Within r²SCAN, Ba3CaSe4 (space group P4/mmm) is found to have a hole effective mass (harmonic mean over directions) of 0.530 mₑ.
Within r²SCAN, BeMg3S4 (space group P-43m, #215) (remark: doubtful) is found to have a hole effective mass (harmonic mean over directions) of 0.755 mₑ.
Within r2SCAN+D3(BJ), Bi2OSe2 (space group C2/m, #12) (remark: doubtful) is found to have a hole effective mass (harmonic mean over directions) of 1.291 mₑ.
Ga2TeS (space group R3m, #160) was studied in LDA, where its hole effective mass (harmonic mean over directions) equals 0.387 mₑ.